{"formula": "amorphous HfO2 with 6.7 OH/nm²", "case": "reaction OH* + toluidine → C7H8N* + H2O (toluidine = p-toluidine), 1.19 nm² supercell, gas pressure 10 Pa", "xc": "transition-state theory on HSE06-D3(BJ)//r2SCAN+rVV10", "remark": "r2SCAN+rVV10 missed its lab check on sticking probabilities; one patch of a glass that a learned potential made", "log10 of the net rate per site in s⁻¹ at 150 °C, ignoring competing reactions": -5.1, "log10 of the net rate per site in s⁻¹ at 250 °C, ignoring competing reactions": -1.0, "log10 of the net rate per site in s⁻¹ at 350 °C, ignoring competing reactions": 0.2, "log10 of the net rate per site in s⁻¹ at 450 °C, ignoring competing reactions": 0.5}